* barium lead oxide (BaPbO2) in Pbcm: r2SCAN+rVV10 magnetization M 0.0 μ_B/atom
* V-Ni-Pt compound VNiPt6 in Pm: r²SCAN ρ 18.20 g/cm3, E_compound − E_competing phases 63 meV/atom, crystal binding energy relative to isolated atoms 5.69 eV per atom, D(EF) 0.81 per eV per atom
* Na4B2O5 in C2/c: r²SCAN ρ 2.21 g/cm3, crystal binding energy relative to isolated atoms 5.01 eV per atom
* crystal of GeO2 with aluminum doping of 10^18 per cm³, thermally annealed at 700 °C following 700 °C growth at anion share 1 under hydrogen at 10^0 bar: VASP (PBEsol) (remark: hydrogen from H2 or its compound with the anion, whichever gives it the lower chemical potential) acceptor energy level 0.112 eV
* GaAs, doped with 10^18.7 cm⁻³ Be, grown at 900 °C with anion share 0: VASP (PBEsol with hybrid band edges) log10 p (cm^-3) 18.70, acceptor energy level 0.0202 eV, log₁₀(compensating charge density/cm⁻³) 14.78, dopant supersaturation -0.378 eV
* LiAlTe2 in Pnma: r2SCAN+rVV10 formation energy from the elements -0.8 eV per atom
* UAu2Pb in I4/mmm: r²SCAN max. atomic moment 2.56 μ_B, μ0M 0.00 T, Fermi-level spin polarization magnitude 0.0 %, E(lowest non-FM order) − E(FM) -35 meV per magnetic atom
* MgGa in I41/a: r²SCAN formation energy from the elements -0.2 eV per atom [observed: formation enthalpy = -21.07 kJ/mol (derived from measured fusion and liquid mixing enthalpies, fusion and mixing calorimetry)]
* lithium gold telluride (Li3AuTe2) in Ibam: r²SCAN ρ 5.72 g/cm3, E_compound − E_competing phases 92 meV/atom, crystal binding energy relative to isolated atoms 2.94 eV per atom
* barium zinc bromide (BaZnBr4) in I4_1/a: r2SCAN+rVV10 magnetization M 0.0 μ_B/atom
* zirconium rhodium arsenide (ZrRhAs) in Pnma: r²SCAN magnetization M 0.0 μ_B/atom
* K3MoO4(OH) in Cc: r²SCAN ρ 2.87 g/cm3, E_compound − E_competing phases 10 meV/atom, crystal binding energy relative to isolated atoms 4.49 eV per atom
* ThGeTe in I4/mmm: GGA-PBEsol atomic volume 26 Å³/atom
* PdS6Cl2 in P21/c, (100) surface: r2SCAN+rVV10 ionization energy (IE) calculated with a semilocal XC functional 6.76 eV, CBM depth below vacuum (semi-local functional) 4.79 eV
* Ni2B (dinickel boride) in I4/mcm: r2SCAN+rVV10 ρ 8.38 g/cm3, E_compound − E_competing phases -24 meV/atom, crystal binding energy relative to isolated atoms 5.67 eV per atom, D(EF) 0.57 per eV per atom [observed: density = 7.9 g/cm³ (CuAl2 type)]
* TlInBr4Cl2 in C2/m: r2SCAN+rVV10 atomic volume 30 Å³/atom
* Mg-doped (10^16.2 cm⁻³) cubic GaN alloyed with 20% cubic AlN, grown at 1200 °C under 10^0 bar of hydrogen with an anion share of 1 and then annealed at 800 °C: VASP (PBEsol with hybrid band edges) (remark: hydrogen from H2 or its compound with the anion, whichever gives it the lower chemical potential) acceptor energy level 0.190 eV
* GaP, doped with 10^18.1 cm⁻³ Mg, grown at 1000 °C with anion share 0 and 10^−2 bar of hydrogen, annealed at 500 °C: VASP (PBEsol) (remark: in holes, at the solubility limit) log10 of the doping limit per cubic centimeter 18.98
* monoclinic GaAlO3 in C2/m, (100) surface, against: GaAs: r2SCAN+rVV10 ionization energy calculated with the slab's functional 7.09 eV, χ (same functional as the slab calculation) 3.08 eV
* Li-Mg-Pd-Sn compound LiMgPdSn in F-43m, (331) surface: r2SCAN+rVV10 surface energy γ 1.1 J/m^2
* CaCeUO6 in P3m1: r2SCAN+U ρ 7.19 g/cm3
* barium rhodium germanide (BaRh2Ge2) in I4/mmm: r²SCAN formation energy from the elements -0.8 eV per atom
* SnS, doped with 10^18.25 cm⁻³ Na, grown at 300 °C with anion share 1: VASP (PBEsol with hybrid band edges) (remark: an upper limit) log₁₀(compensating charge density/cm⁻³) 12
* Co3AlO6 in R3: r²SCAN calculated band-gap energy 1.6 eV
* tuite (tricalcium phosphate): DD-r2SCANH calculated band-gap energy 9.5 eV
* 3C-SiC:NV⁻ (2% C-13, 2.5% Si-29) with one back Sn: VASP (HSE06) and PyCCE isotropic ¹³C HFCC at C1 76.3 MHz, nuclear-spin quantum memories per color center 0.447, free-induction decay time T2* 2.50 µs
* NaAs4O6I in P6/mmm: r2SCAN+rVV10 atomic volume 18 Å³/atom
* Li2MgIr in F-43m, (110) surface: r²SCAN electron work function 3.7 eV
* L10 TiGa in P4/mmm, (101) surface: r2SCAN+rVV10 electron work function 4.4 eV
* InGaSiTe4 in I-4: r²SCAN atomic volume 35 Å³/atom
* lithium barium iodide (Li2BaI4) in Pnma, (001) surface: r2SCAN+rVV10 surface energy γ 0.2 J/m^2
* rubidium strontium bromide (Rb2SrBr4) in C2: HSE06 calculated band-gap energy 5.2 eV